Calculated properties

compound & symmetry & theory & result \\
\hline
NaAlP$_2$ & I$\bar{4}$m2 & DFT-r2SCAN & E$_f$ -0.35 eV/atom \\
double perovskite barium indium tantalate & - & DFT-r2SCAN & decomposition energy per O$_2$ released 7.28 eV per molecule; first-stage gravimetric O$_2$ release capacity 4.2 % \\
Fe$_4$SiO$_5$(PO$_4$)F & Pmn2$_1$ & r²SCAN+U & crystallographic density D$_x$ 4.04 g/cm^3; decomposition energy (negative if stable) 42 meV per atom \\
KAgTe & P4/nmm & r²SCAN+rVV10 & calculated bandgap energy 1.28 eV \\
LuYCu$_2$Te$_4$ & P2/m & DFT-HSE06 & calculated direct gap E$_g$^dir 1.09 eV \\
Ba$_2$NiH$_5$ & I4mm & DFT-r2SCAN & magnetization M 0.00 Bohr magnetons per atom \\
EuRu$_2$As$_2$ & I4/mmm & DFT-r2SCAN & elastic shear modulus 49.7 GPa \\
MnFe3O5 & Cmcm & r²SCAN+U+rVV10 & magnetization M 0.11 Bohr magnetons per atom \\